First-principles data

Sc₅GeSe₅(201̄) surface [C2/m, #12]; r²SCAN; surface energy 0.61 J/m²
HoPt4 [Cmmm]; r²SCAN; phonon-limited resistivity at 300 K along the best direction in r2SCAN 19.86 μΩ cm; ratio of the highest to the lowest resistivity by direction in r2SCAN 2.20; phonon-limited resistivity at 77 K by Ziman's formula in r2SCAN 5.03 μΩ cm; rise of the phonon-limited resistivity with temperature at 300 K in r2SCAN 0.346 % per K; Drude lifetime of the electrons at 300 K in r2SCAN 14.7 fs; plasma energy in r2SCAN 3.65 eV
BaDyCuTe₃ [Cmcm, #63]; r²SCAN+rVV10; shear modulus 22 GPa; Young's modulus 56 GPa
NaCaP [P6̄2m, #189]; r²SCAN0; calculated band gap 2.99 eV
K₃ScSi₂O₇ [P6₃/mmc, #194]; PBE0; electronic permittivity 2.65; lowest optical vibration at Γ 37 cm⁻¹; highest vibration at Γ, with the longitudinal shift 1092 cm⁻¹
ordered HgSn₀.₅Si₀.₅P₂ [I4̄, #82]; r²SCAN with spin-orbit coupling; overall share of the valence edge's spins on one axis in r2SCAN 50 %; spin splitting at the conduction edge in r2SCAN 0.000 meV; linear coefficient of the conduction edge's spin splitting in r2SCAN 0.12 eV Å; share of Rashba's pattern in the conduction edge's spins in r2SCAN 0.00 %; share of the conduction edge's spins on one axis in r2SCAN 50 %; overall share of the conduction edge's spins on one axis in r2SCAN 50 %
Zr₃Ti₃N [Fd3̄m, #227]; G₀W₀@r²SCAN; lifetime of electrons at 2 eV by G0W0 4.3 fs; inelastic mean free path of electrons at 2 eV by G0W0 0.7 nm; inelastic mean free path of electrons at 5 eV by G0W0 0.2 nm; lifetime of holes at 2 eV by G0W0 1.9 fs; inelastic mean free path of holes at 2 eV by G0W0 0.3 nm
spinel cadmium aluminum sulfide(311) surface, another termination; r²SCAN; surface energy 0.76 J/m²
CuHg₂InS₄ [I4̄2m, #121], temperature: 300, mass of: Hg, mass: 89.0; Boltzmann equation in the hybrid HSE06, with Hg's mass set to 89; share of the lattice thermal conductivity that is tunnelling between modes at 300 K by the Boltzmann equation in HSE06, with one element's mass changed 4.90 %; share of the heat-carrying phonons' scattering that is by four-phonon collisions at 300 K by the Boltzmann equation in HSE06, with one element's mass changed 36.8 %; free path beyond which half of the heat is carried at 300 K by the Boltzmann equation in HSE06, with one element's mass changed 82.7 nm; lattice thermal conductivity along a at 300 K by the Boltzmann equation in HSE06, with one element's mass changed 3.20 W/(m K); lattice thermal conductivity along b at 300 K by the Boltzmann equation in HSE06, with one element's mass changed 3.20 W/(m K); lattice thermal conductivity along c at 300 K by the Boltzmann equation in HSE06, with one element's mass changed 2.90 W/(m K)
BaSi4O9 [P-6c2]; r²SCAN0; formation energy -3.17 eV per atom
Hf₅Zr₂N₂ [C2/m, #12]; the Boltzmann equation for a metal (on r²SCAN's electron-phonon coupling, with PBEsol's spin-orbit correction); mean free path of electrons at 300 K in r2SCAN, with any correction for spin-orbit coupling 1.5 nm; phonon-limited resistivity at 300 K 153.18 μΩ cm; resistivity at 300 K of a square wire 8 nm wide in r2SCAN, with any correction for spin-orbit coupling 145.8 μΩ cm; Drude lifetime of the electrons at 300 K in r2SCAN, with any correction for spin-orbit coupling 5.7 fs; ratio of the highest to the lowest resistivity by direction in r2SCAN, with any correction for spin-orbit coupling 1.55; phonon-limited resistivity at 300 K along the best direction in r2SCAN, with any correction for spin-orbit coupling 126.86 μΩ cm
Zn3BeTe4 [I-42m]; r²SCAN0; electronic permittivity 6.78; lowest optical vibration at Γ 66 cm⁻¹; highest vibration at Γ, with the longitudinal shift 452 cm⁻¹